[G₀W₀@r²SCAN] ullmannite-type PdSbTe: G0W0 electron lifetime at 2 eV = 7.1 fs, electron λ_inel (2 eV, G₀W₀) = 2.14 nm, electron λ_inel (5 eV, G₀W₀) = 1.4 nm, hot-hole lifetime at 2 eV (G0W0) = 9.6 fs, hot-hole inelastic mean free path λh at 2 eV from one-shot GW = 3.1 nm
[r2SCAN] Pr3AsSe2 (P-3m1): enthalpy of formation = -2.04 eV/atom
[r2SCAN] Tb7MnBr12 (R-3) (remark: 4f moments left out): magnetic moment = 0.00 Bohr magnetons per atom
[r2SCAN] trigonal RbNaCrO₄ (No. 159): V/N = 18.5 Å^3/atom
[Boltzmann equation in r²SCAN+U, with Mg's mass set to 96] rhombohedral MgNi₄O₈ (No. 166), temperature: 300, mass of: Mg, mass: 96.0: mean phonon Γ/ω at 300 K (r2SCAN+U BTE, atomic mass of one species altered) = 0.75 %, relative coherence contribution to the lattice thermal conductivity at 300 K (BTE, r2SCAN+U, mass of one element modified) = 1.84 %, four-phonon scattering fraction for heat-carrying phonons at 300 K (BTE, r2SCAN+U, one element's mass changed) = 3.9 %, phonon MFP at 50% κL accumulation at 300 K from the r2SCAN+U BTE with the atomic mass of one element modified = 43.9 nm
[r2SCAN] rhombohedral MgGa₂N₂ (No. 166): bulk modulus = 150 GPa
[r2SCAN] tetragonal TiVN (No. 129): magnetic moment = 0.00 Bohr magnetons per atom
[Meep, on r²SCAN] Heusler Ru₂FeSi: polarization extinction ratio (PER) of the wire grid at 365 nm = 34.8 dB, wire-grid transmittance T at λ = 365 nm = 67 %
[r2SCAN] monoclinic Cd₂Ge₃O₈ (No. 12): V/N = 11.4 Å^3/atom
[Boltzmann equation in r²SCAN, with F's mass set to 1] orthorhombic La(CN₂)F (No. 63), temperature: 300, mass of: F, mass: 1.0: orientation-averaged phonon thermal conductivity at 300 K from the Boltzmann transport equation using r²SCAN and a modified mass for one element = 6.05 W m-1 K-1, lattice thermal conductivity along the most conductive direction at 300 K (BTE, r2SCAN, atomic mass of one element changed) = 6.59 W m-1 K-1, lowest directional κL at 300 K (r2SCAN, phonon BTE, mass of one element altered) = 5.57 W m-1 K-1, lattice thermal conductivity anisotropy κ_max/κ_min at 300 K with one element's mass changed (BTE, r2SCAN) = 1.18, mean phonon thermal conductivity of the isotopically pure crystal at 300 K from the Boltzmann transport equation in r2SCAN, with the mass of one element altered = 6.05 W m-1 K-1, mean phonon Γ/ω at 300 K (r2SCAN BTE, atomic mass of one species altered) = 2.06 %
[r2SCAN] ScAl3N4 (Cm): V/N = 11.3 Å^3/atom
[r²SCAN, with independent particles] SmPdSb2 (P4/nmm): film extinction coefficient at 365 nm = 2.48, optical constant n of the film at a wavelength of 365 nm = 2.16
[r2SCAN] trigonal Sr₂AgIn₃(011̄2) surface (No. 156): γ_surf = 0.52 J/m2
[derived from the Boltzmann equation for a metal (on r²SCAN's electron-phonon coupling, with PBEsol's spin-orbit correction)] tetragonal In₄As₃Te (No. 121): density × phonon-limited electrical resistivity at 300 K = 227.9 μΩ cm g/cm³
[Boltzmann equation in the hybrid HSE06] monoclinic gallium(III) telluride (No. 9): ratio of coherences' conductivity κC to total lattice thermal conductivity at 300 K (Boltzmann equation, HSE06) = 1.97 %, ratio of maximum to minimum directional lattice thermal conductivity at 300 K from the Boltzmann transport equation with HSE06 = 1.45, lowest principal lattice thermal conductivity (LTC) at 300 K from an HSE06 phonon BTE calculation = 2.45 W m-1 K-1, mode-averaged phonon linewidth normalized by frequency at 300 K with the HSE06 hybrid functional = 1.2 %, Tr(κph)/3 at 300 K at the HSE06 level = 2.97 W m-1 K-1; vs lab value: Ga2Te3 (α, F-43m): thermal conductivity 0.47 W/(m K) (300 K)
[HSE06] tetragonal CaAg₂SnS₄ (No. 121): theoretical band gap = 2.10 eV
[r2SCAN] orthorhombic CuInTeS (No. 24): density = 5.50 g/cc, E_compound − E_competing phases = 49 meV/atom, E_coh = 3.33 eV/atom
[r2SCAN] orthorhombic Li₂BaMg₁₀(001) surface (No. 69): γ_surf = 0.70 J/m2
[r²SCAN+rVV10] TaNb2B6 (P6/mmm): bulk modulus = 306 GPa
[r2SCAN] rhombohedral Li₂AgAl₂ (No. 166): intermediate principal plasma energy normalized to the largest = 1, solar absorption efficiency of a flat surface = 40 %, T_vis (daylight, 10 nm thick film) = 18 %, localised surface plasmon Q factor (−ε1/ε2) for 633 nm light = 0.00, R at 633 nm = 55 %, ΔR between polarizations at 633 nm = 2 points
[r²SCAN+rVV10] tetragonal Ca₂HgCdS₄(101) surface (No. 121): γ_surf = 0.49 J/m2
[r²SCAN+rVV10] GaSbTe (Pnma): magnetic moment = 0.00 Bohr magnetons per atom
[HSE06+D3] monoclinic AgPtPS₂ (No. 14): magnetic moment = 0.00 Bohr magnetons per atom
[r²SCAN+rVV10] tetragonal CaLa₂Sb₂ (No. 127): bandwidth of hyperbolic dispersion = 0.00 eV, chroma in the L*a*b* color space = 5, lightness L* = 67, redness (a*) = 3, CIE b* = -4, minimum plasma energy over polarizations = 1.28 eV